Simulation summary

Crystal & Symmetry & System & Functional & Remark & Result & experimental value \\
\hline
Sb6O8S & R-3 & - & r²SCAN & - & m$_{e}$* 0.75 mₑ & - \\
LaCu2BiO2Se2 & P4mm & +1.5% biaxial strain in the (100) plane & AM05 & - & energy relative to the unstrained structure 3.283 meV atom⁻¹; mean in-plane normal stress in the tension-positive convention 2.118 GPa & - \\
Pb2BiInS5 & Cmc21 & - & PET-MAD-S 1.6 (machine-learned potential) & doubtful: it relaxed to a cell whose proportions differ from the given one's by over 8% & volume 25.9 Å³ per atom & - \\
rhombohedral germanium monotelluride & - & at 2 GPa & r²SCAN & - & softest optical mode frequency at q = 0 (negative if unstable) 94.15 cm-1; c-axis κ$_{lat}$ at room temperature 3.279 W/mK & GeTe (R3m): thermal conductivity = 3 W/(m K) (1e+21 carriers per cm³, 300 K, lattice part, pristine, p-type) \\
orthorhombic tantalum(V) nitride (Ta$_{3}$N$_{5}$) & Cmcm, #63 & +2.25% biaxial strain in the (010) plane, other dimensions held & r²SCAN & - & energy relative to the unstrained structure 23.08 meV atom⁻¹; mean in-plane normal stress in the tension-positive convention 12.24 GPa & - \\
MgZn3O4 & I-42m & -0.5% uniaxial strain along [100] & PET-OMat-S+D3(BJ) (machine-learned potential) & - & energy relative to the unstrained structure 0.039 meV atom⁻¹; uniaxial normal stress (compression negative) -0.248 GPa & - \\
TiO2(B) & C2/m & +1.5% uniaxial strain along [001] & GGA-PBEsol & - & static ε$_{r}$ 31.1 & unstrained TiO2 (rutile, P42/mnm): static permittivity = 96 \\
monoclinic PbS$_{3}$Sn & C2/m, #12 & on the lattice of BaSnS3 & HSEsol & - & softest optical mode frequency at q = 0 (negative if unstable) -47.94 cm-1 & - \\
triclinic CuLu$_{3}$O$_{6}$ & P-1, #2 & +2% uniaxial strain along [100] & GGA-PBEsol & - & volume 12.1 Å³ per atom & - \\
rhombohedral CaGa$_{2}$O$_{7}$P$_{2}$ & R32, #155 & - & LDA & - & enthalpy of formation -2.33 eV/atom & - \\
HfNbCAl & P63mc & - & HISS & - & electronic DOS in a window of about ±0.2 eV centered on the Fermi energy 0.250 states/eV per atom & - \\
trigonal ordered In$_{0.25}$Ga$_{0.75}$Te$_{0.75}$S$_{0.25}$ & P3m1, #156 & -1% biaxial strain in the (0001) plane & PET-OMAD-S+D3(BJ) (machine-learned potential) & - & volume 26.8 Å³ per atom & - \\